AuIn2 (Fm-3m) by HISS → min. optical phonon freq. at Γ (imag. as negative) 115.1 cm^-1
MgCrTeO6 (P312, #149) by HSE06 → highest spin moment of any atom 1.785 μ_B
Ag2HgGeSe3Te (Cm), at 4 GPa by HSE12 → atomic volume 25.6 Å³/atom
NiPt (P4/mmm, #123), at the lattice parameters of RuPt by HSE06 → min. optical phonon freq. at Γ (imag. as negative) 130.8 cm^-1
Mg2ZnSTe2 (Imm2) by PBEsol+D3 → min. optical phonon freq. at Γ (imag. as negative) 31.42 cm^-1
ZnCd4In2S8 (I-4m2, #119) by r2SCAN0 → computed band gap Eg 3.10 eV
TiRuRhAl (Imm2, #44) by optB88-vdW → computed band gap Eg 0.00 eV
Y3InN (Pm-3m, #221) by AM05 (remark: without LO-TO splitting) → maximum zone-center phonon frequency (no LO-TO splitting) 416 cm^-1
PbB2SnO6 (R-3, #148), +3% uniaxial deformation along [0001] by PBEsol → atomic volume 12.3 Å³/atom
CaSe (calcium monoselenide) (R3m, #160), at the lattice parameters of SrSe by PBEsol → computed minimum direct band gap 2.232 eV [measured: unstrained CaSe (phase not stated): smallest direct gap 4.9 eV (2 K, at X)]
Mg2Hg4Se3S3 (P1, #1) by r2SCAN → E_f -0.68 eV atom⁻¹
CdLa2SiO6 (R-3, #148) by EV93 (remark: doubtful) → hole effective mass (harmonic mean over directions) 2.124 m₀
Mg4AgCu (I422, #97) by LDA → atomic volume 17.9 Å³/atom
FrCs3I4 (Cmmm, #65) by r2SCAN+D3(BJ)-ATM (remark: without LO-TO splitting) → maximum zone-center phonon frequency (no LO-TO splitting) 68 cm^-1
CaB2HfO6 (R-3c, #167) by r2SCAN+rVV10 → atomic volume 11.2 Å³/atom
LiCuIn2Te4 (I-42m, #121) by PET-OMat-S (machine-learned potential) → atomic volume 32.4 Å³/atom